Computed values

AsGa3PSb [P3m1, no. 156] | PBEsol+D3(BJ) | E_form -0.18 eV per atom
Cu2Fe2Ni2Pt [C2/m, no. 12] | MACE-MPA-0 (machine-learned potential) | E_form -0.05 eV per atom
AlS2 [P-1, no. 2] | DFT-LDA (remark: doubtful: it includes the strain energy of another functional's geometry) | E_form -0.85 eV per atom
AcBa2I2LaO4 [Cm, no. 8] | MACE-MPA-0 (machine-learned potential) | E_form -2.94 eV per atom
Bi4Sb2Te9 [Cm, no. 8] | rev-vdW-DF2 | E_form -0.19 eV per atom
Au6LaSi2 [P4/mmm, no. 123] | SCAN+rVV10 (remark: doubtful: it relaxed to a cell whose proportions differ from the given one's by over 8%) | E_form -0.49 eV per atom
Cu2TeY2 [P-6m2, no. 187] | DFT (PBEsol) | E_form -0.71 eV per atom
Ir2MgSc4 [R-3m, no. 166] | vdW-DF-C09 (remark: doubtful: it includes the strain energy of another functional's geometry) | E_form -0.63 eV per atom
Cd2Pb3S3Se2 [Imm2] | DFT-LDA (remark: doubtful: it includes the strain energy of another functional's geometry) | E_form -0.41 eV per atom
Al3Ru3TaTi [Pmm2, no. 25] | PET-MAD-S 1.6 (machine-learned potential) | E_form -0.48 eV per atom
HfFeGa2 [Cmcm] | r²SCAN+rVV10 (remark: doubtful: it includes the strain energy of another functional's geometry) | E_form -0.33 eV per atom
WAsBi [I4/mmm] | SCAN+rVV10 (remark: doubtful: it includes the strain energy of another functional's geometry) | E_form 0.17 eV per atom
BPd6Sc2 [Fm-3m, no. 225] | LAK (remark: doubtful: it includes the strain energy of another functional's geometry) | E_form -0.67 eV per atom
AlAsBa6Sb [P-6, no. 174] | PET-OMat-S (machine-learned potential) | E_form -0.60 eV per atom
HfW4Si3C8 [P3m1] | PET-MAD-S 1.6 (machine-learned potential) | E_form 0.23 eV per atom
Ti4Si2SnPb [P2/m] | hybrid DFT (HSE06) | E_form -0.28 eV per atom
CaCoGe [P4/nmm, no. 129] | hybrid DFT (HSE06) | E_form -0.27 eV per atom
RhSn [C2/m, no. 12] | TPSS (remark: doubtful: it includes the strain energy of another functional's geometry) | E_form -0.49 eV per atom
AuHf8Ru3 [P4/mmm, no. 123] | PET-OMat-S (machine-learned potential) | E_form -0.46 eV per atom
Ca3O6Rh [Fm-3m, no. 225] | SCAN | E_form -2.08 eV per atom
AlNi2Ta [P4/mmm, no. 123] | r²SCAN+rVV10 | E_form -0.43 eV per atom
Al2InO6Sc [P-3m1, no. 164] | LAK | E_form -3.13 eV per atom
CuCdAlSe3 [Cm] | optB88-vdW (remark: doubtful: it includes the strain energy of another functional's geometry) | E_form -0.63 eV per atom
EuHg [Pm-3m], started as Pnma | DFT (PBEsol) | E_form -0.64 eV per atom